* diamond cubic Si in Fd-3m, Ni on Si's site, charge -2, spin 1, about C3v symmetry, nucleus: Ni with 4 Si at 2.25 to 2.26 Å, part of the defect and with the most spin: r2SCAN on HSE06 geometries (remark: transition-metal guests' couplings missed their lab check; the orbital term is left out, and may be large) dipolar hyperfine parameter T for ⁶¹Ni (A_∥ = A_iso + 2T) 11.0 MHz
* monoclinic HfO2 in P21/c, Ni on Hf's site, charge -1, spin 1/2, about C1 symmetry, nucleus: Ni with 6 O at 1.86 to 2.22 Å, part of the defect and with the most spin: r2SCAN on HSE06 geometries (remark: transition-metal guests' couplings missed their lab check; the ground state is unsure; the orbital term is left out, and may be large) dipolar hyperfine parameter T for ⁶¹Ni (A_∥ = A_iso + 2T) -61.6 MHz
* bixbyite In2O3 in Ia-3, Ni on In's site, charge -1, spin 1, on the In site with 6 O at a mean 2.18 Å, about S6 symmetry, nucleus: Ni with 6 O at 2.15 Å, part of the defect and with the most spin: r2SCAN on HSE06 geometries (remark: transition-metal guests' couplings missed their lab check; the orbital term is left out, and may be large) dipolar hyperfine parameter T for ⁶¹Ni (A_∥ = A_iso + 2T) 5.18 MHz
* 4H-carborundum, interstitial Ni atom, 4H polytype, charge +2, spin 1, about C3v symmetry, nucleus: Ni with 6 C at 2.08 to 2.26 Å and 6 Si at 2.15 to 2.56 Å, part of the defect and with the most spin: HSE (remark: transition-metal guests' couplings missed their lab check; the orbital term is left out, and may be large) dipolar hyperfine parameter T for ⁶¹Ni (A_∥ = A_iso + 2T) 0.84 MHz
* wurtzite zinc monoxide in P63mc, #186, Ni on the Zn site, charge +1, spin 3/2, about C3v symmetry, nucleus: Ni with 4 O at 1.86 to 1.87 Å, part of the defect and with the most spin: PBEsol on HSE06 geometries (remark: transition-metal guests' couplings missed their lab check; the orbital term is left out, and may be large) dipolar hyperfine parameter T for ⁶¹Ni (A_∥ = A_iso + 2T) 1.17 MHz